Calculated properties

LDA run on AuZr2 (space group #139), (0 0 1) surface, 22.8 Å thick film finished: mean nearest-neighbor separation = 2.920 Å, height difference between the highest and lowest nuclei in the film = 20.63 Å, minimum nearest-neighbour distance = 2.906 Å